Task: estimate the a fit to the RPA's screening (on r2SCAN's bands) result for ScSe₂ (C2/m).
Answer: range-separation parameter 1.24 Å⁻¹

Task: estimate the r2SCAN+rVV10 result for Cu₃Ge(001) [Pmmn] on top of NaCl(110) [Fm-3m] (remark: this method failed a lab check: work of separation).
Answer: ideal work of separation 0.386 J/m^2

Task: estimate the r2SCAN+rVV10 with HSE06 band edges result for LuPO₄(110) [I4₁/amd] covered by Ta(110) [Im-3m] (remark: this method failed a lab check: a barrier's change between two metals on one substrate).
Answer: n-type barrier height 2.71 eV and p-type barrier height 5.58 eV

Q: What does r2SCAN+rVV10 with HSE06 band edges give for K₂SiF₆(111) [Fm-3m] covered by TaB₂(0001) [P6/mmm] (remark: this method failed a lab check: a barrier's change between two metals on one substrate)?
A: The n-type barrier height is 6.54 eV and the p-type barrier height is 3.66 eV.

Q: What does r2SCAN+rVV10 with HSE06 band edges give for Bi₂OS₂(001) [P4/nmm]/NdOBr(001) [P4/nmm] (remark: 4f levels left out)?
A: The barrier height for holes going from Bi₂OS₂ to NdOBr is 2.05 eV and the barrier height for electrons going from NdOBr to Bi₂OS₂ is -2.50 eV.

Q: What does r2SCAN+rVV10 give for TiPtGe(100) [F-43m] on top of BaCu₂O₂(001) [I4₁/amd]?
A: The ideal work of separation is 2.15 J/m^2, the minimum distance across the interface d_min is 1.92 Å and the interfacial dipole is 2.56 eV.

Q: What does r2SCAN+rVV10 give for Cu(111) [Fm-3m] on top of ThO₂(111) [Fm-3m] (remark: this method failed a lab check: work of separation)?
A: The ideal work of separation is 1.02 J/m^2.

Q: What does r2SCAN+rVV10 with HSE06 band edges give for ZrSiO₄(100) [I4₁/amd]/Ca₃GeO(110) [Imma]?
A: The barrier height for holes going from ZrSiO₄ to Ca₃GeO is -5.02 eV and the barrier height for electrons going from Ca₃GeO to ZrSiO₄ is 0.862 eV.